First-principles data

The W_In defect in bixbyite In₂O₃ (24d Wyckoff site with 6 oxygen neighbors, average site–O distance 2.19 Å) was studied in r2SCAN with HSE06 band edges + a polaron self-interaction correction (remark: a lower state may be missing; spin-orbit coupling matters here, and is left out; less sure for a partly filled d or f shell; the host's gap may be too narrow), where its triple donor level (3+/2+) above Ev equals 2.01 eV and its triple donor level (3+/2+) below Ec equals 0.60 eV. Within hybrid DFT (HSE06), Sc_Mo in free-standing monolayer 2H-MoTe₂ (remark: such values missed their lab check) is found to have a donor level (1+/0) above Ev of -0.14 eV, a donor level (1+/0) below Ec of 1.70 eV, a position of the +1/0 defect transition level relative to E_vac of -5.35 eV, an acceptor level (0/1-) above Ev of 0.76 eV, an acceptor level (0/1-) below Ec of 0.81 eV and a position of the 0/-1 defect transition level relative to E_vac of -4.46 eV. Within r2SCAN with HSE06 band edges, the Cᵢ defect in ordered Ga₀.₁₂₅Al₀.₈₇₅N (Cm, #8) (ordered phase of the alloy) (remark: a lower state may be missing; an unsure finite-size correction; the host's gap may be too narrow) is found to have a transition level (4+/2+) above Ev of 0.77 eV and a transition level (4+/2+) below Ec of 4.46 eV. Within DD-r2SCAN, the P_Si defect in N₂OSi₂ (Cmc2₁, #36) (lowest formation energy configuration for each q) (remark: not checked against measurements) is found to have a transition level (1+/1-) above Ev of 5.68 eV, a pressure derivative of the (+1/-1) level position above the valence-band maximum of 46 meV/GPa and a pressure coefficient of the (+1/-1) transition level relative to the conduction band, as depth below the CBM of 17 meV/GPa. Ir on Si's site in diamond cubic Si (Fd-3m) (in its lowest form at each charge) was studied in hybrid DFT (HSE06), where its donor level (1+/0) above Ev equals 0.61 eV, its pressure derivative of the (+1/0) level position above the valence-band maximum equals -2 meV/GPa and its pressure coefficient of the (+1/0) transition level relative to the conduction band, as depth below the CBM equals -16 meV/GPa. As measured, Si (Fd-3m) has a defect level below the conduction band of 0.62 eV (for Ir, donor, substitutional, DLTS). Within DD-RSH-CAM, the Pt_Ga defect in GaInO₄Zn (R3m, #160) (remark: spin-orbit coupling matters here, and is left out; less sure for a partly filled d or f shell; the host's gap may be too wide) is found to have a donor level (1+/0) above Ev of 1.90 eV, a donor level (1+/0) below Ec of 2.56 eV, an acceptor level (0/1-) above Ev of 3.13 eV and an acceptor level (0/1-) below Ec of 1.34 eV. The Feᵢ defect in HfO₂ (P4₂/nmc, #137) was studied in DD-RSH-CAM (remark: a lower state may be missing; less sure for a partly filled d or f shell; this method missed its lab check), where its transition level (5+/3+) above Ev equals 2.41 eV, its transition level (5+/3+) below Ec equals 4.91 eV, its triple donor level (3+/2+) above Ev equals 3.60 eV, its triple donor level (3+/2+) below Ec equals 3.71 eV, its double donor level (2+/1+) above Ev equals 4.91 eV and its double donor level (2+/1+) below Ec equals 2.40 eV. The Znᵢ defect in 2H-Se₂W was studied in r2SCAN+rVV10 with HSE06 band edges (remark: a lower state may be missing), where its double donor level (2+/1+) above Ev equals 0.47 eV, its double donor level (2+/1+) below Ec equals 1.03 eV, its donor level (1+/0) above Ev equals 0.81 eV and its donor level (1+/0) below Ec equals 0.70 eV. The Ru_Ti defect in anatase O₂Ti was studied in DD-RSH-CAM (remark: less sure for a partly filled d or f shell; a charge may not be stable), where its transition level (4+/3+) above Ev equals 0.18 eV, its transition level (4+/3+) below Ec equals 4.48 eV, its triple donor level (3+/2+) above Ev equals 1.05 eV, its triple donor level (3+/2+) below Ec equals 3.61 eV, its double donor level (2+/1+) above Ev equals 1.24 eV and its double donor level (2+/1+) below Ec equals 3.42 eV. Within DD-RSH-CAM, interstitial Mo in ferroelectric LiTaO3 (R3c) (remark: a lower state may be missing; less sure for a partly filled d or f shell; an unsure finite-size correction; the guest may have taken a host atom's site; this method missed its lab check) is found to have a transition level (6+/5+) above Ev of 2.82 eV and a transition level (6+/5+) below Ec of 3.80 eV. Within r2SCAN with HSE06 band edges, the Ru_Li defect in trigonal LiNbO₃ (remark: less sure for a partly filled d or f shell; an unsure finite-size correction; the carriers may be the host's own; a charge may not be stable; the host's gap is unsure) is found to have a transition level (7+/6+) above Ev of 0.63 eV, a transition level (7+/6+) below Ec of 4.40 eV, a transition level (6+/5+) above Ev of 0.75 eV and a transition level (6+/5+) below Ec of 4.28 eV. Within HISS, the Ru_Al defect in alpha-Al₂O₃ (M_tot = 2 μ_B at q = +1, M_tot = 1 μ_B at q = 0) (remark: this method missed its lab check) is found to have a donor level (1+/0) above Ev of 3.12 eV and a donor level (1+/0) below Ec of 6.32 eV. a vacancy of Si in free-standing monolayer WSi2N4 was studied in r2SCAN+rVV10 + spin-orbit coupling (remark: an unsure charge correction; such values missed their lab check), where its double acceptor level (1-/2-) above Ev equals 0.86 eV, its double acceptor level (1-/2-) below Ec equals 1.37 eV and its position of the -1/-2 defect transition level relative to E_vac equals -4.35 eV. The Liᵢ defect in cubic BN was studied in DD-RSH-CAM + a hydrogenic model with r2SCAN's band mass (remark: a lower state may be missing; this method missed its lab check), where its donor level (1+/0) above Ev equals 6.43 eV and its donor level (1+/0) below Ec equals 0.11 eV. Within G0W0 from r2SCAN + r2SCAN relaxation energies, Ru on Zr's site in monoclinic ZrO2 (P21/c) (remark: less sure for a partly filled d or f shell; the host's gap may be too narrow; not converged with the cell's size; not checked against measurements) is found to have a double acceptor level (1-/2-) above Ev of 4.18 eV. Hf_Mo in free-standing monolayer 2H-MoSe₂ was studied in r2SCAN+rVV10 (remark: such values missed their lab check), where its double acceptor level (1-/2-) above Ev equals 1.41 eV, its double acceptor level (1-/2-) below Ec equals 0.16 eV and its position of the -1/-2 defect transition level relative to E_vac equals -4.17 eV.